alpha-As2Te3 (space group C2/m), F on Te's site, on the 4i site with 3 As neighbours at a mean 2.82 Å; r²SCAN+rVV10; d_NN(F–As) at q = +1: 1.81 Å; displacement of F from the lattice site in charge state +1: 1.11 Å; d_NN(F–As) at q = -1: 1.85 Å; displacement of F from the lattice site in charge state -1: 1.23 Å